DFT results

Ag₄Mg₅Ga (P4/mmm, #123) by vdW-DF-cx -> electronic density of states near the Fermi level (within about 0.2 eV) 0.306 states/eV per atom
Mg₂B₃ (C2/m, #12) by BLYP -> electronic density of states near the Fermi level (within about 0.2 eV) 0.395 states/eV per atom
Ti3V2N4 (C2/m) by DFT-LDA -> electronic density of states near the Fermi level (within about 0.2 eV) 0.300 states/eV per atom
Sr5Ba (P4/mmm), on the lattice of Sr5Ca by hybrid DFT (HSE06) -> electronic density of states near the Fermi level (within about 0.2 eV) 0.879 states/eV per atom
Zr₃NO (R3̄, #148) by hybrid DFT (HSE06) -> electronic density of states near the Fermi level (within about 0.2 eV) 0.346 states/eV per atom
indium monoantimonide (R3̄m, #166) by DFT (PBEsol) -> electronic density of states near the Fermi level (within about 0.2 eV) 0.618 states/eV per atom, Fermi-surface average of v_F 10.09 10⁵ m/s
W2Ru5Al (Amm2), on the lattice of W2Ru5Co by DFT (PBEsol) -> electronic density of states near the Fermi level (within about 0.2 eV) 0.824 states/eV per atom, VRH shear modulus G 113.8 GPa, Hill Young's modulus E_H 308.6 GPa, Poisson's ratio (Voigt–Reuss–Hill average) 0.355, longitudinal sound speed in the polycrystalline material 6.051 km/s, v_t (polycrystal) 2.865 km/s
Sc₅SeTe₄ (R3̄m, #166) by optB88-vdW -> electronic density of states near the Fermi level (within about 0.2 eV) 0.776 states/eV per atom